First-principles data

| Crystal | Symmetry | Theory | Lowest optical phonon at the zone centre (negative if imaginary) [cm⁻¹] |
|---|---|---|---|
| orthorhombic Ni5Al | Pmmn | SevenNet-0 (machine-learned potential) | 96.54 |
| tetragonal Pt2NiAg | P4/mmm | PBEsol | 78.84 |